Calculated properties

At the hybrid DFT (HSE06) level, a film with its surfaces parallel to the (010) planes of Ru2WV3 (slab thickness ca. 13 Å, Miller indices {110} in the underlying cubic lattice, Mn substitution at the outermost Ru positions) shows a calculated bandgap energy of 0.00 eV.

At the PET-OMAD-S (machine-learned potential) level, Ba5Se2S2Te in Cm shows a V/N of 35.3 Å³/atom.

At the vdW-DF level, a (010) slab of orthorhombic SnAg2Pd3 in Cmmm (thickness t = 18.4 Å) (remark: doubtful: it includes the strain energy of another functional's geometry) shows a specific surface energy of 0.98 J m-2.

At the DFT (LDA) level, a neutral In-on-Zn antisite in ZrCoZnIn in F-43m (32-atom cell, from the pure elements) (remark: doubtful: it includes the strain energy of another functional's geometry) shows a defect formation enthalpy ΔHf of 0.65 eV.

At the DFT-PBEsol level, the As_Al defect (next to 9 Al and 5 Ru) in tetragonal Al3Ru2 in I4/mmm (1 in every 27 substituted) shows a DOS near EF (about ±0.4 eV) of 0.318 states/eV per atom.

At the hybrid DFT (HSE06) level, orthorhombic ZnRh4La2Ge3 in C222 shows a DOS near EF (about ±0.4 eV) of 0.476 states/eV per atom.

According to SCAN+rVV10, orthorhombic Mn2Cr3V3 in Pmmm has a DOS near EF (about ±0.4 eV) of 0.543 states/eV per atom.

According to hybrid DFT (HSE06), the V_Rh^{0} defect in tetragonal GaRhZr4 in I422 (24 atoms per supercell) has a DOS near EF (about ±0.4 eV) of 0.753 states/eV per atom.

At the DFT (LDA) level, the In_As^{0} defect (site 1 of 4) in triclinic Ga3In3P2As4 in P1 (24-site supercell, all Δμ = 0 relative to the elemental phases) (remark: doubtful: it includes the strain energy of another functional's geometry) shows a defect formation enthalpy ΔHf of 1.53 eV.

According to OFR2, the Hf_Zr defect in cubic PdPtZr6 in Pm-3 (1 in every 24 substituted) (remark: doubtful: it includes the strain energy of another functional's geometry) has an energy of substitution of 0.05 eV.

According to DFT (r2SCAN), a (110) slab of B1 cerium nitride (thickness t = 5.3 Å) has a specific surface energy of 2.01 J m-2.

At the HLE17 level, a (10-10) slab of trigonal AgLuTe2 in P-3m1 (thickness t = 11.1 Å) shows an E_vac − E_VBM of 6.42 eV.